{"compound": "Bi8In4TaNb3O28", "space_group": "P2/m", "method": "HSE06", "calculated energy gap including spin-orbit interaction [eV]": 2.76, "volumetric mass density [g cm⁻³]": 8.39, "energy relative to competing phases [meV per atom]": 65}
{"compound": "AlCo6Si", "space_group": "P4/mmm, no. 123", "method": "r2SCAN", "atomic volume [Å^3/atom]": 11.0}
{"compound": "Pr3NbO4Cl6", "space_group": "P63/m", "method": "HSE06", "remark": "4f levels left out", "calculated minimum direct energy gap [eV]": 4.52}
{"compound": "orthorhombic BeSiN2", "space_group": "Pna21", "method": "derived from a search for surface states (r²SCAN)", "surface-to-bulk band gap ratio (semilocal DFT) [%]": 73}
{"compound": "zinc blende gallium arsenide", "method": "evGW0", "calculated band gap Eg [eV]": 1.45, "experiment": "band gap 1.42 eV (cubic, direct)"}
{"compound": "WTaKO6", "space_group": "R3m, no. 160", "method": "DD-r²SCANH with spin-orbit coupling", "Eg^dir − Eg (DD-r2SCANH) [eV]": 0.00}
{"compound": "yttrium orthoaluminate", "space_group": "Pnma, no. 62", "method": "r²SCAN0", "net magnetic moment μ [μB/atom]": 0.00}
{"compound": "Cu9SbAs2S12", "space_group": "I-42m, no. 121", "method": "HSE06", "net magnetic moment μ [μB/atom]": 0.00}
{"compound": "V3Zn2N", "space_group": "P4132", "method": "r2SCAN", "net magnetic moment μ [μB/atom]": 0.00}
{"compound": "Ta3LuO9", "space_group": "P2_1/m, no. 11", "method": "HSE06", "ΔHf [eV atom⁻¹]": -3.12}
{"compound": "NbAgRb2S4", "space_group": "Fddd, no. 70", "system": "(001) facet", "method": "r2SCAN", "surface energy [J/m2]": 0.13}
{"compound": "Tl3Dy5", "space_group": "I4/mcm, no. 140", "method": "r2SCAN", "bulk modulus K [GPa]": 60}
{"compound": "ThCr2Si2-type Co2LaSi2", "system": "(103) facet", "method": "r2SCAN", "E_vac − EF [eV]": 3.64}
{"compound": "AuHoSeS", "space_group": "P3m1, no. 156", "method": "HSE06", "remark": "4f levels left out", "calculated band gap Eg [eV]": 1.70}
{"compound": "BaAl3Sn", "space_group": "I4mm", "system": "(103) surface", "method": "r2SCAN", "surface energy [J/m2]": 0.59}
{"compound": "Ga3Co2Sc", "space_group": "Cmcm, no. 63", "method": "r²SCAN+rVV10", "modulus of rigidity (G) [GPa]": 56, "Young's modulus (Y) [GPa]": 144}
{"compound": "Ir3Ni7", "space_group": "C2/m, no. 12", "system": "(11-2) facet", "method": "RPBE", "remark": "on (11−2), next to Ir and Ni", "RPBE dissociative adsorption energy of H2O (adjacent fragments) [eV]": 0.01}
{"compound": "GaSr2N", "space_group": "Pnma, no. 62", "system": "(101) facet", "method": "r2SCAN", "E_vac − EF [eV]": 2.78}
{"compound": "Hf2BeB3", "space_group": "Pmm2", "method": "r2SCAN", "atomic volume [Å^3/atom]": 10.5}
{"compound": "ZrCuAgTe3", "space_group": "C2/m, no. 12", "method": "r²SCAN+rVV10", "atomic volume [Å^3/atom]": 26.6}
{"compound": "Hf4GaN2", "space_group": "Cmcm", "system": "(131) surface", "method": "r2SCAN", "surface energy [J/m2]": 1.97}
{"compound": "ScInS3", "space_group": "Cmc21", "method": "DD-r²SCANH with spin-orbit coupling", "Eg^dir − Eg (DD-r2SCANH) [eV]": 0.09}
{"compound": "Ca4Sb2Te", "space_group": "I-42d, no. 122", "system": "(112) facet", "method": "r2SCAN", "surface energy [J/m2]": 0.66}
{"compound": "Ba3O", "space_group": "R-3, no. 148", "method": "r2SCAN", "volumetric mass density [g cm⁻³]": 4.37, "energy relative to competing phases [meV per atom]": 144, "cohesive energy Ec [eV atom⁻¹]": 3.49, "DOS at the Fermi level [per eV per atom]": 0.93}